| Formula | Space group | System | Functional | Calculated E_g [eV] |
|---|---|---|---|---|
| monoclinic BaBiO3 | C2/m | at 6 GPa | HISS | 1.52 |
| Ba2SrCaP2O | Immm | - | MS-PBEl | 0.86 |